Calculated properties

- La-doped wurtzite Al0.75Sc0.25N with La on 16.7% of cation sites, (0001) thin film, in-plane biaxial strain -1%, one Al28Sc12La8N48 quasirandom supercell, homogeneous ferroelectric switching along the path through the planar h-BN-like configuration: r2SCAN+rVV10 average anion displacement relative to the cations 1.174 Å, path-averaged dynamical charge of the anion -2.94 e
- gaseous WH5, name: tungsten pentahydride: ωB97M-V without VV10//ωB97X-D3(BJ) magnitude of the dipole moment 1.26 D